First-principles data

Task: estimate the r2SCAN+SOC result for the (100) surface of Sc-Pd-In compound ScPd2In7 [I4/mmm, #139] (t_film = 9.0 Å).
Answer: work function Φ 4.37 eV

Task: estimate the PBEsol result for the (001) surface of Ca3FeN3 [Cmcm] (7.4 Å film).
Answer: work function Φ 2.99 eV

Q: What does r2SCAN give for the (001) surface of Mg-Sc-Ga compound MgScGa [Pnma, #62] (t_film = 4.1 Å)?
A: The work function Φ is 3.55 eV.

Task: estimate the r2SCAN result for the (010) surface of calcium silver copper nitride Ca4AgCuN2 [Amm2, #38] (t_film = 8.8 Å) (remark: doubtful).
Answer: work function Φ 2.99 eV

Task: estimate the PBEsol result for the (110) surface of Mg-Zr-Pt-Pd compound MgZrPtPd [F-43m, #216] (t_film = 9.2 Å).
Answer: work function Φ 4.04 eV

Q: What does WC give for a (101)-oriented film of barium cobalt nitride BaCo2N2 (roughly 8 angstroms thick, using the ordered phase's crystallographic axes, outermost cobalt atoms replaced by zinc)?
A: The work function Φ is 2.51 eV.

Q: What does PBEsol give for the (100) surface of lanthanum silver tin germanide LaAg2SnGe [I4mm, #107] (t_film = 6.6 Å)?
A: The work function Φ is 3.87 eV.

Task: estimate the LDA result for the (110) surface of W-Mo-Co compound W2MoCo3 [Pmm2, #25] (t_film = 8.5 Å).
Answer: work function Φ 5.16 eV

Q: What does r2SCAN give for the 3C-Ag (311) surface (t_film = 9.8 Å)?
A: The work function Φ is 4.12 eV.
In the lab, Ag (Fm-3m) shows a work function of 4.74 eV.

Task: estimate the PBEsol result for a (110)-oriented film of Sr-Rh-Ag compound Sr4RhAg2 (roughly 13 angstroms thick, using the ordered phase's crystallographic axes, outermost strontium atoms replaced by calcium).
Answer: work function Φ 2.83 eV

Q: What does LDA give for a (11-20)-oriented film of yttrium platinum telluride Y2PtTe (roughly 10 angstroms thick, using the ordered phase's crystallographic axes, outermost platinum atoms replaced by tin)?
A: The work function Φ is 3.74 eV.

Q: What does rVV10 give for a 2D slab of AgF12P2 [P-1, #2] (1L)?
A: The work function Φ is 9.59 eV.

Q: What does r2SCAN give for a 2D slab of ClS3Se8Zr6 (near configuration) (remark: doubtful)?
A: The work function Φ is 4.97 eV.

Task: estimate the HISS result for the (10-11) surface of yttrium selenide Y3Se2 [R-3c, #167] (t_film = 11.3 Å).
Answer: work function Φ 3.00 eV

Task: estimate the rMS-RPBEl result for the (100) surface of iron phosphide Fe2P [Pnma, #62] (t_film = 11.0 Å).
Answer: work function Φ 3.72 eV

Task: estimate the r2SCAN result for the (100) surface of Mg-Ti-Ir-Pt compound MgTiIrPt [I-4m2, #119] (t_film = 10.3 Å).
Answer: work function Φ 4.48 eV

Task: estimate the r2SCAN result for the (10-11) surface of Pd-Cu-Sn compound PdCu2Sn4 [R-3m, #166] (t_film = 3.7 Å).
Answer: work function Φ 4.56 eV

Q: What does r2SCAN+SOC give for the (110) surface of Sr2Au2Bi [Cmmm] (13.5 Å film) (remark: doubtful)?
A: The work function Φ is 2.61 eV.

Task: estimate the HSE06 result for a (0001) film of Hf2Se (about 12 Å thick, with Sn for the outermost Hf).
Answer: work function Φ 3.19 eV

Q: What does HSE06 give for the (110) surface of Sc-Zr-Ru-Co compound ScZrRuCo [F-43m, #216] (t_film = 11.2 Å)?
A: The work function Φ is 3.96 eV.

Q: What does LDA give for the (010) surface of Mg-In-Ga compound Mg6InGa5 [C2/m, #12] (t_film = 6.4 Å)?
A: The work function Φ is 3.69 eV.

Task: estimate the vdW-DF3-opt2 result for the (110) surface of Ag-Cu-Al compound Ag2CuAl [P4mm, #99] (t_film = 8.5 Å).
Answer: work function Φ 4.66 eV

Q: What does r2SCAN give for the (100) surface of Ca-Zn compound Ca3Zn [Pnma, #62] (t_film = 3.9 Å)?
A: The work function Φ is 2.45 eV.

Q: What does LDA give for the (11-20) surface of U-Pt compound UPt [R-3m, #166] (t_film = 4.3 Å)?
A: The work function Φ is 4.25 eV.

Q: What does BEEF-vdW give for the (100) surface of hafnium zirconium tantalum silicide HfZrTa2Si2 [I4mm, #107] (t_film = 3.8 Å)?
A: The work function Φ is 4.14 eV.

Q: What does r2SCAN give for a (11-20)-oriented film of Ag-Al compound Ag3Al (thickness ≈ 9 Å, Au substituted for the outermost Ag)?
A: The work function Φ is 4.79 eV.

Task: estimate the HISS result for the (110) surface of Mg3ZrAu2 [Pmc21] (8.1 Å film).
Answer: work function Φ 3.69 eV

Q: What does r2SCAN+rVV10 give for the (101) surface of Ta5Mn4Rh [P4/mmm] (11.8 Å film)?
A: The work function Φ is 4.11 eV.

Q: What does PBEsol give for the (110) surface of Mg-Pd-Sn compound Mg2Pd4Sn3 [C2/m, #12] (t_film = 7.8 Å)?
A: The work function Φ is 3.90 eV.

Q: What does MS-PBEl give for a (001)-oriented film of Ta-Rh-In compound Ta2Rh2In (roughly 8 angstroms thick, using the ordered phase's crystallographic axes, outermost tantalum atoms replaced by vanadium)?
A: The work function Φ is 3.22 eV.

Task: estimate the r2SCAN+rVV10 result for the (110) surface of V4MnAl [P4/mmm] (6.3 Å film) (remark: doubtful).
Answer: work function Φ 4.76 eV

Task: estimate the PBEsol result for a (100) film of Ba2Ag (about 12 Å thick, with Cd for the outermost Ag).
Answer: work function Φ 2.78 eV